First-principles data

H-covered Si(001)-2×1, strained by +3.0% in its plane, reaction Si3H8(g) + H* → SiH3* + Si2H6(g) (exchange with a surface group; the molecule's Si atom gives one of its own H atoms to the leaving group, and takes the surface's) at a surface Si atom, 2.51 nm² cell; transition-state theory on RPBE//r2SCAN+rVV10 (remark: not checked against measurements); log10 of the rate of crossing the barrier in s⁻¹ (from the gas at 1 Torr, per free site, 400 °C) -14.4; log10 of the rate of crossing the barrier in s⁻¹ (from the gas at 1 Torr, per free site, 600 °C) -10.8; log10 of the rate of crossing the barrier in s⁻¹ (from the gas at 1 Torr, per free site, 800 °C) -8.5; log10 of the rate of crossing the barrier in s⁻¹ (from the gas at 1 Torr, per free site, 1000 °C) -6.9